DFT results

Compound; Space group; Functional; Remark; Formation enthalpy [eV atom⁻¹]
BaB2ZrO6; R-3, No. 148; WC; doubtful: it includes the strain energy of another functional's geometry; -3.0
Sn4SSe2Te; Cmmm, No. 65; PBEsol; -; -0.4
SrBaSeTe; R3m; PBEsol; -; -1.9
LaYCu2Se4; P-3m1; SevenNet-0 (machine-learned potential); -; -1.1
YZn3Al2; P6/mmm; PBEsol; -; -0.2
LaYO2BrI; Imm2; r2SCAN+D3(BJ)-ATM; -; -3.3
CuZn2Al; Pmmn; r²SCAN; -; -0.1
Al3ZnTi2; P6_3/mmc, No. 194; PET-OMAD-S (machine-learned potential); -; -0.3